Calculated properties

Calculations on Mo₃Zn₂O₈ (P6₃mc, #186) with HSE06 yield a heat of formation of -1.84 eV atom⁻¹.

Calculations on Ga₂MgGeN₄ (P-42m, #111) with r²SCAN yield a mass per unit volume of 5.27 g/cc and an E_hull (compound itself excluded from the hull) of 57 meV/atom.

With HSE06 with spin-orbit coupling, we obtain for BiMgCs (P4/nmm, #129) an Eg,dir − Eg (HSE06+SOC) of 0.10 eV and a spin–orbit lowering of the HSE06 gap Eg of 0.62 eV.

Calculations on TmWN3 (C2/c) with r²SCAN yield a volume of 14.9 A^3/atom.

Calculations on an interstitial hydrogen atom (Hᵢ) in BeNiCoSi (F-43m, #216) with r²SCAN yield an interstitial hydrogen binding energy of -1.62 eV, a volume change on inserting one H atom of 3.6 Å³ and a difference in total cell magnetic moment (with minus without one interstitial H atom) of -0.09 μ_B.

With r2SCAN+U, we obtain for MoV₂O₇ (Pa-3, #205) a largest site-resolved magnetic moment of 1.00 μ_B, a saturation magnetisation μ_0M_s of 0.14 T and an energy gain of the FM state over the most stable alternative spin configuration of 2 meV per magnetic atom.

With r2SCAN+rVV10, we obtain for BaCN₂ (barium cyanamide) (R-3m, #166) a magnetic moment per atom of 0.00 Bohr magnetons per atom.

With r²SCAN, we obtain for a (110) slab of L21 InAg₂Sc an E_surf of 1.18 J/m2.